Simulation summary

Compound & Symmetry & Functional & Remark & Result \\
\hline
NbVCl6 & P-31m & r2SCAN+rVV10 & the magnetic order is undecided & maximum local magnetic moment 2.19 μB; saturation magnetization 0.00 T; E(lowest non-FM order) − E(FM) -1 meV per magnetic atom \\
CoIr & P4/mmm & r2SCAN & - & maximum local magnetic moment 1.99 μB; saturation magnetization 0.00 T; abs((N_↑ − N_↓)/(N_↑ + N_↓)) at E_F 0.0 %; E(lowest non-FM order) − E(FM) -66 meV per magnetic atom \\
GaGd2RbS5 & I4/mcm & r2SCAN+rVV10 & - & maximum local magnetic moment 6.97 μB; saturation magnetization 0.00 T; E(lowest non-FM order) − E(FM) -2 meV per magnetic atom \\
CrScLa2O6 & C2/c & r2SCAN & - & maximum local magnetic moment 2.37 μB; saturation magnetization 0.00 T; E(lowest non-FM order) − E(FM) -45 meV per magnetic atom \\
Mn2PdAs & P21/m & r2SCAN & - & maximum local magnetic moment 4.04 μB; saturation magnetization 0.00 T; abs((N_↑ − N_↓)/(N_↑ + N_↓)) at E_F 0.0 %; E(lowest non-FM order) − E(FM) -149 meV per magnetic atom \\
UTh3Sb5 & P63/mcm & r2SCAN+rVV10 & - & maximum local magnetic moment 2.46 μB; saturation magnetization 0.00 T; abs((N_↑ − N_↓)/(N_↑ + N_↓)) at E_F 0.0 %; E(lowest non-FM order) − E(FM) -7.4 meV per magnetic atom \\
NiPtCl6 & R-3 & r2SCAN+U & the magnetic order is undecided & maximum local magnetic moment 1.66 μB; saturation magnetization 0.14 T; E(lowest non-FM order) − E(FM) 0.0 meV per magnetic atom \\
CoPt2 & Immm & r2SCAN & - & maximum local magnetic moment 2.21 μB; saturation magnetization 0.76 T; abs((N_↑ − N_↓)/(N_↑ + N_↓)) at E_F 29 %; E(lowest non-FM order) − E(FM) 64 meV per magnetic atom \\